PdPtSe₄ in No. 29, 2 + 2 superlattice; GGA-PBEsol; mean nearest-neighbour (NN) distance of platinum for a coordination number of 6 2.538 angstrom